First-principles data

[r²SCAN+rVV10] monoclinic (P21/c) HfO2 with Sc on 12.5% of cation sites and F on 6.25% of anion sites, zero external stress, random alloy modelled by one Hf28Sc4O60F4 SQS: ECN(Sc) = 6.7, mean bond length around Sc = 2.141 Å, ECN(Hf) = 6.7, mean bond length around Hf = 2.123 Å, ECN(O) = 3.5, mean bond length around O = 2.123 Å
[r²SCAN+rVV10] rutile TiO2 with 2 Sc for Ti and 2 Sb for Ti in 8 formula units, lowest arrangement found, stress-free, space group C2/m (remark: not checked against measurements): effective co-ordination number of scandium = 6, maximum atomic displacement of Sc relative to its ideal position = 0.00 Å, mean bond distance around Sb = 1.987 Å, shortest Sb–ligand distance = 1.959 Å, effective co-ordination number of antimony = 6, maximum atomic displacement of Sb relative to its ideal position = 0.06 Å
[r²SCAN+rVV10] Pca2₁ ZrO2 with 6.25% Sc on cation sites, compensated by vacancies on 1.56% of O sites, coherent with the (001) plane of the polar phase at +3% biaxial strain, in its own most stable orientation, one SQS supercell (Zr30Sc2O63): ECN(Sc) = 5.9, mean bond length around Sc = 2.146 Å, ECN(Zr) = 6.4, mean bond length around Zr = 2.151 Å, ECN(O) = 3.3, mean bond length around O = 2.151 Å
[r²SCAN+rVV10] tetragonal Hf0.5Zr0.5O2 in P42/nmc with Gd at 6.25% and Sc at 6.25% of the cation sites and O vacancies at 3.12% of the O sites for charge neutrality, zero external stress, random alloy modelled by one Hf14Zr14Gd2Sc2O62 SQS: ECN(Sc) = 6.4, mean bond length around Sc = 2.143 Å, ECN(O) = 3.5, mean bond length around O = 2.156 Å
[r²SCAN+rVV10] tetragonal (P42/nmc) Hf0.5Zr0.5O2 with Sc on 12.5% of the cation sites and compensating vacancies on 3.12% of the O sites, clamped to the polar phase's (001) plane at -2% biaxial strain, in its own lowest orientation, one quasi-random Hf14Zr14Sc4O62 cell: ECN(Sc) = 6.3, mean bond length around Sc = 2.141 Å, ECN(Hf) = 6.8, mean bond length around Hf = 2.138 Å, ECN(Zr) = 6.8, mean bond length around Zr = 2.152 Å
[r²SCAN+rVV10] Sc/F co-doped ZrO2 (antipolar o-phase, Pbca, 3.12% Sc on cation sites, 1.56% F on anion sites), zero external stress, random alloy modelled by one Zr31ScO63F SQS: ECN(Sc) = 7.0, mean bond length around Sc = 2.153 Å, ECN(Zr) = 6.8, mean bond length around Zr = 2.149 Å, ECN(O) = 3.5, mean bond length around O = 2.146 Å
[r²SCAN+rVV10] monoclinic (P21/c) HfO2 with Sc on 3.12% of the cation sites and Ta on 3.12% of the cation sites, stress-free, one quasi-random Hf30ScTaO64 cell: ECN(Sc) = 6.6, mean bond length around Sc = 2.149 Å, ECN(Hf) = 6.7, mean bond length around Hf = 2.125 Å, ECN(Ta) = 6.6, mean bond length around Ta = 2.042 Å
[r²SCAN+rVV10] monoclinic (P21/c) HfO2 with Sc on 6.25% of the cation sites and compensating vacancies on 1.56% of the O sites, clamped to the polar phase's (111) plane at +1% biaxial strain, in its own lowest orientation, one quasi-random Hf30Sc2O63 cell: ECN(Sc) = 6.1, mean bond length around Sc = 2.116 Å, ECN(Hf) = 6.6, mean bond length around Hf = 2.115 Å, ECN(O) = 3.4, mean bond length around O = 2.112 Å
[r²SCAN+rVV10] tetragonal (P42/nmc) Hf0.5Zr0.5O2 with Sc on 12.5% of the cation sites and Nb on 12.5% of the cation sites, stress-free, one quasi-random Hf12Zr12Sc4Nb4O64 cell: ECN(Sc) = 6.4, mean bond length around Sc = 2.160 Å, ECN(Hf) = 6.6, mean bond length around Hf = 2.136 Å, ECN(Zr) = 6.6, mean bond length around Zr = 2.146 Å
[r²SCAN+rVV10] t-phase (P42/nmc) ZrO2 with Sc dopants on 6.25% of cation sites and both compensating (1.56%) and uncompensated (3.12%) vacancies on the O sublattice, zero external stress, random alloy modelled by one Zr30Sc2O61 SQS: ECN(Sc) = 6.3, mean bond length around Sc = 2.149 Å, ECN(Zr) = 6.5, mean bond length around Zr = 2.155 Å, ECN(O) = 3.4, mean bond length around O = 2.154 Å
[r²SCAN+rVV10] scandium and tantalum co-doped tetragonal-phase HfO2 (P42/nmc), at 6.25% and 6.25% of cation sites, respectively, zero external stress, random alloy modelled by one Hf28Sc2Ta2O64 SQS: ECN(Sc) = 6.0, mean bond length around Sc = 2.138 Å, ECN(Hf) = 6.5, mean bond length around Hf = 2.131 Å, ECN(Ta) = 5.8, mean bond length around Ta = 2.006 Å
[r²SCAN+rVV10] scandium and tantalum co-doped tetragonal-phase ZrO2 (P42/nmc), at 3.12% and 3.12% of cation sites, respectively, zero external stress, random alloy modelled by one Zr30ScTaO64 SQS: ECN(Sc) = 6.5, mean bond length around Sc = 2.169 Å, ECN(Zr) = 6.7, mean bond length around Zr = 2.154 Å, ECN(Ta) = 4.5, mean bond length around Ta = 1.948 Å